{"compound": "cubic AlOs", "space_group": "Pm-3m", "system": "Pt diffusion via vacancies, substitutional on the Al site, paired with V_Al", "method": "DFT-r2SCAN", "Bader atomic charge of platinum in the transition-state configuration [e]": -1.63, "μ(Pt) at the transition state [μ_B]": 0, "relaxation volume ΔV_rel at the transition state [Å³]": 6.5, "d_min(Pt-Al) at the TS [Å]": 2.57, "d_min(Pt-Os) at the TS [Å]": 2.70}
{"compound": "amorphous In-Ga-Zn oxide (In:Ga:Zn = 1:1:2)", "system": "In atom (bonded to 4 O; to 5 O without the defect; 3.94 Å from the defect) at an O vacancy with one H 2.2 Å away (charge -1; as H on metal; the missing O was bonded to 2 Ga and 1 Zn; the metals nearest to the vacant site are Ga at 1.6 Å, Zn at 1.7 Å, Ga at 2.7 Å, Zn at 3.1 Å and Zn at 3.2 Å)", "method": "HSE06 on r2SCAN geometries", "remark": "such values missed their lab check, which had only other elements; a learned potential made the glass; metals trap two of the electrons, and in HSE06 such forms are almost never as stable as charge +1; includes a lasting rearrangement of the glass", "C_Q (e²qQ/h) of ¹¹⁵In [MHz]": -335}
{"compound": "c-boron nitride", "system": "native B interstitial, spin magnetic moments of 1 and 0 μB in charge states +2 and +1, respectively", "method": "DFT-HSE06", "remark": "one charge is never the lowest (negative U); such values missed their lab check", "E_rel (q = +2, from the q = +1 geometry) [eV]": 1.23, "E_rel (q = +1, from the q = +2 geometry) [eV]": 2.65}
{"compound": "near-interfacial V_O defect with one F atom added, a-La2O3 on a-SiO2", "system": "3.1 angstroms inside the La2O3 (amorphous) from interface 1", "method": "DFT-r2SCAN", "remark": "one site in one model; a lower structure may be missing; not checked against measurements", "detachment energy of fluorine as a free atom when the Fermi level lies at the valence band edge of amorphous La2O3 [eV]": 4.15, "energy gain on capture of a free F atom (positive if bound), Fermi level at the centre of the a-La2O3 gap [eV]": 6.01}
{"compound": "nitrogen dangling bond with three Ga neighbours plus an added F atom, near the interface of SiO2 grown on the polar faces of Al0.25Ga0.75N", "system": "interface 2 (SiO2 on N-polar Al0.25Ga0.75N(000-1)), 1.1 Å into the Al0.25Ga0.75N", "method": "DFT-r2SCAN", "remark": "one site in one model; the site was built around H, so may be tight; a lower structure may be missing; a nearby site is lower; a lower state of another sort isn't counted; not checked against measurements", "F binding energy at fixed charge state q = 0 (free-atom reference, positive = bound) [eV]": 1.64, "energy released on binding a free F atom when EF lies at the top of the Al0.25Ga0.75N valence band [eV]": 1.64}
{"compound": "reaction Cu(P(CH3)3)(acac)(g) + 3/2 [Al(N(CH3)2)3]2(g) → CuAl2(s) + Al(N(CH3)2)2(acac)(g) + P(CH3)3(g) + 7/2 HN(CH3)2(g) + 7/2 CH3NCH2(g)", "system": "acac: acetylacetonate", "method": "rev-vdW-DF2", "remark": "this method missed its lab check, putting depositions too far uphill", "electronic energy of reaction [eV]": 6.06, "Gibbs free energy change at 200 °C for gaseous reactants and products each at 1 bar [eV]": 0.35, "Gibbs free energy change at 300 °C for gaseous reactants and products each at 1 bar [eV]": -0.74, "Gibbs free energy change at 400 °C for gaseous reactants and products each at 1 bar [eV]": -1.82}
{"compound": "reaction Rh(EtCp)(chd)* → Rh(EtCp)* + chd* on Rh(100)", "system": "chd: 1,3-cyclohexadiene", "method": "rev-vdW-DF2", "remark": "this method puts whole depositions too far uphill", "ΔE_rxn (species adsorbed separately) [eV]": -2.67}
{"compound": "α-cristobalite SiO2(101) surface with 4.9 single silanol groups/nm²", "system": "reaction Zn-O-H* + TiCl4 → Zn-O-TiCl3* + HCl (next cycle's ligand exchange; following O-H* + ZnMe2 → O-ZnMe* + CH4 and then O-ZnMe* + H2O → O-Zn(OH)* + CH4; the grafted Zn is bonded to one O and one OH of the surface), 1.63 nm² supercell", "method": "transition-state theory on rev-vdW-DF2//r2SCAN+rVV10", "remark": "r2SCAN+rVV10 missed its lab check on barriers; other bonds change too; the products lie above the transition state", "log10 of the gas-surface reaction rate per available site (s⁻¹) at a reactant partial pressure of 1 Torr and 300 °C": 4.4, "log10 of the gas-surface reaction rate per available site (s⁻¹) at a reactant partial pressure of 1 Torr and 400 °C": 3.9}
{"compound": "Si dangling bond (backed by two O and one Si) with added O near the interface of SiO2 on Si(001) (model 2)", "system": "0.9 angstroms inside the SiO2 (amorphous) from interface 1", "method": "DFT-HSE06", "remark": "one site in one model; a nearby site is lower; a lower state of another sort isn't counted; the site was built around H, so may be tight; a lower structure may be missing; the passivant also bonds to other atoms; not checked against measurements", "O binding energy at fixed charge state q = 0 (free-atom reference, positive = bound) [eV]": 6.66, "O binding energy at fixed charge state q = -1 (free-atom reference, positive = bound) [eV]": 7.03}
{"compound": "amorphous InGaZnO_x (In/Ga/Zn molar ratio 2/1/2)", "system": "Ga atom (bonded to 4 O; to 5 O without the defect; 3.29 Å from the defect) at interstitial H (charge -1; as a hydroxyl; nearest metals Zn at 2.3 Å, Zn at 2.4 Å, In at 2.4 Å, Zn at 2.5 Å and Ga at 3.3 Å)", "method": "DFT-r2SCAN", "remark": "not checked against measurements; a learned potential made the glass; it may ionize in a larger cell; metals trap two of the electrons, and in HSE06 such forms are almost never as stable as charge +1; without the cell's charged background, about 0.2 eV higher per unit of positive charge; with the core hole its sign may differ", "initial-state Ga 1s core-level binding energy shift relative to the Ga average in the defect-free film [eV]": 0.23, "change in the atom's initial-state Ga 1s binding energy on introducing the defect [eV]": 0.30}
{"compound": "Si3N4 (amorphous, surface NH2: 4.3 nm⁻², surface NH: 4.3 nm⁻²)", "system": "etch step (*N)3Si(OH) + H2O(g) → (*N)2Si(OH)2 + *NH (H2O breaking the Si-N back bond), Si site with initial bond lengths Si-O 1.65 Å and Si-N 1.73, 1.78, 1.79 Å, breaking the 1.79 Å bond, 1.16 nm² cell", "method": "r2SCAN+rVV10", "remark": "not checked against measurements; its edge-sharing tetrahedra may be unusually reactive; one patch of a glass that a learned potential made; one site of one small amorphous model; the surface is metastable, as it has a lower form", "E_rxn (product minus isolated reactants) [eV]": -1.72}
{"compound": "isolated Au adatom on Os(0001)", "method": "DFT-PBEsol", "remark": "the same calculation in r2SCAN+rVV10 missed its lab check on barriers", "hopping barrier along the easiest diffusion direction [eV]": 0.138}